Computed values

Ta2TiC2Si (space group P-3m1, trigonal) by MACE-MPA-0 (machine-learned potential) (remark: without LO-TO splitting) -> highest Γ-point phonon frequency 579 cm^-1
SnHfO3 (space group Pm-3m) by MACE-MPA-0 (machine-learned potential) (remark: without LO-TO splitting) -> highest Γ-point phonon frequency 552 cm^-1